* anatase TiO2 with 2 P for Ti and 2 N for O in 8 formula units, lowest arrangement found, stress-free: DFT-LDA (remark: the same calculation in r2SCAN+rVV10 missed its lab check; the rutile cell is partly reconstructed; these methods wrongly put other TiO2 phases below rutile) total-energy difference (this phase minus rutile) -74.7 meV per formula unit